| compound | symmetry | system | functional | remark | mean electron mass [electron masses] |
|---|---|---|---|---|---|
| Sn$_{3}$S$_{2}$Se$_{4}$ | C2/m, #12 | sheet, 2 ML | r2SCAN+D3(BJ) | doubtful | 0.34 |
| BaTaSbO$_{6}$ | P312, #149 | - | GGA-PBE | - | 0.57 |
| Cd10SeSTe8 | Pm | - | GGA-PBE | - | 0.06 |
| InGaSSe | R3m, #160 | - | rSCAN | - | 0.15 |
| WSSe | P-3m1, #164 | sheet, 4 ML | DFT-LDA | - | 0.56 |
| ScGa2AlO6 | R3 | - | PW91 | - | 0.36 |
| scandium orthotantalate (ScTaO$_{4}$) | Pc, #7 | - | GGA-PBEsol | - | 1.22 |
| Hf$_{2}$TiSiO$_{8}$ | Imm2, #44 | - | r2SCAN+rVV10 | - | 1.51 |
| Si$_{2}$Te$_{3}$S | C2, #5 | - | mBJ | - | 0.72 |
| Cs$_{3}$BiSbBr$_{9}$ | P3m1, #156 | - | DFT-LDA | - | 0.33 |
| MgCdZnO$_{3}$ | P3m1, #156 | - | GGA-PBE | - | 0.15 |
| NaLaZrTiO6 | P2/m | - | GGA-PBE | doubtful | 0.75 |
| Al2GaInO6 | #8 | - | GGA-PBE | - | 0.29 |
| MgZn$_{3}$CdO$_{5}$ | Cm, #8 | - | PBE+D3 | - | 0.15 |
| WMoO$_{6}$ | Pmn2$_{1}$, #31 | sheet, 2 ML | r2SCAN+rVV10 | - | 0.54 |
| WMoSSe3 | Cm | sheet, 1 layer | GLLB-SC | - | 0.42 |
| Cs$_{2}$CoNiCl$_{6}$ | P-3m1, #164 | - | GGA-PBE | doubtful | 6.45 |
| CsKF$_{2}$ | P4/mmm, #123 | - | GGA-PBEsol | - | 0.47 |
| ScAl3O6 | Cm | - | GGA-PBEsol | doubtful | 1.56 |
| dilithium carbonate (Li$_{2}$CO$_{3}$) | C2/m, #12 | - | GGA-PBEsol | - | 1.66 |
| Zn$_{6}$Te$_{2}$SSe$_{3}$ | C2, #5 | - | PBE+D3 | - | 0.10 |
| Na$_{3}$LiH$_{4}$ | Pm-3m, #221 | - | GGA-PBEsol | - | 0.64 |
| HfSSe | P3m1, #156 | sheet, 3 ML | DFT-LDA | - | 0.36 |
| In5GaAl2P8 | Fmm2 | - | GGA-PBEsol | - | 0.11 |